Simulation summary

Formula	Space group	Functional	Remark	Formation enthalpy [eV/atom]
Al<sub>4</sub>NbLu	F-43m	optB88-vdW	-	-0.40
WAl5	P6322	PET-MAD-S 1.6 (machine-learned potential)	-	-0.18
Cu<sub>3</sub>Cr	Pm-3m	SCAN	not the ground state; doubtful: it includes the strain energy of another functional's geometry	0.11
PdCu2Al3	P4/mmm	r²SCAN	-	-0.45
Bi<sub>3</sub>Au<sub>6</sub>Te<sub>2</sub>Se	Cm	r²SCAN	-	-0.04
V<sub>3</sub>TiO<sub>6</sub>	R3	GGA-PBEsol	doubtful	-2.52
NiHfTi<sub>2</sub>	P4/mmm	vdW-DF-cx	-	-0.19
MoTaC<sub>2</sub>	R3m	r²SCAN	-	-0.37